{"compound": "ZnCdNi4O8", "space_group": "F-43m", "method": "PBEsol", "remark": "doubtful: the cell and its end members may not have kept one structure", "mixing energy relative to ZnNi2O4 and CdNi2O4 in the Fd-3m structure [meV atom⁻¹]": 12.61}